1. Li2HgSiO4 [No. 121]: r2SCAN distance between the nearest silicon and oxygen atoms 1.64 Å, distance between the nearest lithium and oxygen atoms 1.98 Å, distance between the nearest mercury and oxygen atoms 2.25 Å
2. Ba2LaFe2O7 [No. 139]: r2SCAN+U average QTAIM atomic volume of Ba 22.7 Å³, average QTAIM atomic volume of La 17.3 Å³, average QTAIM atomic volume of Fe 7.0 Å³, average QTAIM atomic volume of O 12.5 Å³
3. NiRhSn2 [No. 164]: r2SCAN principal component of the electric field gradient at the tin site 7.97 ×10²¹ V/m², (Vxx − Vyy)/Vzz at the Sn site 0.00
4. MgMnAs [No. 129]: r2SCAN net magnetic moment μ 0.00 μB/atom